* VP (I41md): RPA@r²SCAN energy relative to the NiAs type structure -6.99 meV/atom